Simulation summary

W2P3 in P6_3/mmc, no. 194 by rVV10 -> density of states within about 0.2 eV of the Fermi level 0.757 states/eV per atom